Q: What does r²SCAN give for Cu₃O₂ (R-3m)?
A: The shear modulus is 12 GPa and the Young's modulus is 35 GPa.

Task: estimate the r2SCAN+U result for CrGeSbO₆ (P4₂nm).
Answer: shear modulus 128 GPa and Young's modulus 324 GPa

Q: What does r²SCAN give for rock-salt SrO?
A: The shear modulus is 60 GPa and the Young's modulus is 148 GPa.
Experiment gives it a shear modulus of 58.1 GPa (298 K) and a Young's modulus of 143 GPa (cubic, 293 K, polycrystal average from single-crystal data).

Task: estimate the r²SCAN result for Ca₂CuSi (Amm2).
Answer: shear modulus 28 GPa and Young's modulus 70 GPa

Task: estimate the r²SCAN result for Ge₃Te₄ (Pnma).
Answer: shear modulus 12 GPa and Young's modulus 31 GPa

Task: estimate the r²SCAN result for Sc₂AsS (R-3m).
Answer: shear modulus 66 GPa and Young's modulus 160 GPa

Q: What does r2SCAN+rVV10 give for breyite (CaSiO₃) (P-1)?
A: The shear modulus is 46 GPa and the Young's modulus is 117 GPa.

Task: estimate the r2SCAN+D4 result for rhombohedral Bi₂Se₃.
Answer: shear modulus 19 GPa and Young's modulus 47 GPa
As measured, Bi2Se3 (R-3m) has a Young's modulus of 58.6 GPa (film, polycrystalline, (00l)-textured, nanoindentation).

Q: What does r²SCAN give for Ca₂CoTaO₆ (P2₁/m)?
A: The shear modulus is 88 GPa and the Young's modulus is 226 GPa.

Q: What does r²SCAN give for Tc₅Si₃ (I4/mcm)?
A: The shear modulus is 113 GPa and the Young's modulus is 298 GPa.

Q: What does r²SCAN give for NdFe₂Al (Pmma)?
A: The shear modulus is 47 GPa and the Young's modulus is 117 GPa.

Q: What does r²SCAN give for Hf3Zn3C (Fd-3m)?
A: The shear modulus is 94 GPa and the Young's modulus is 231 GPa.